rhombohedral hafnium(IV) sulfide (R3̄m, no. 166), atomically thin sheet, 2L by LDA -> ionization potential 6.51 eV
geikielite (magnesium titanium trioxide), (101̄1)-oriented surface, 12.5 Å thick film by r2SCAN -> ionization potential 6.50 eV
BaZnCl4 (Pbcn), (001) surface, 6.8 Å film by PBEsol -> ionization potential 7.78 eV
PbSnSTe (Cm), (010) surface, 10.7 Å film by r2SCAN -> ionization potential 4.58 eV
monoclinic AsHSr (P2₁/m, no. 11), (110)-oriented surface, 15.8 Å thick film by HISS -> ionization potential 4.20 eV
orthorhombic dimagnesium silicate (Fddd, no. 70), (010)-oriented surface, 4.7 Å thick film by HSE06 -> ionization potential 8.40 eV
rhombohedral Al₂Ga₃P₃Sb₂ (R3m, no. 160), (112̄0)-oriented surface, 8.1 Å thick film by HISS+SOC (remark: doubtful: this k-mesh is coarse for a metal) -> ionization potential 5.57 eV
fluorite-type radium difluoride, (110)-oriented surface, 6.7 Å thick film by HSE06 -> ionization potential 7.35 eV
rhombohedral Bi₂MgTe₄ (R3̄m, no. 166), atomically thin sheet, 1 monolayer by r2SCAN+rVV10 -> ionization potential 5.41 eV
orthorhombic Bi₂SSe₂ (Pnma, no. 62), (001)-oriented surface, 11.5 Å thick film by PBEsol -> ionization potential 5.40 eV
tetragonal N₂OZr₂ (I4/mmm, no. 139), (100)-oriented surface, 10.0 Å thick film by HLE16 -> ionization potential 5.67 eV
Bi2Sb4Se3Te6 (Cm), sheet, 1 layer by rVV10 (remark: doubtful) -> ionization potential 5.33 eV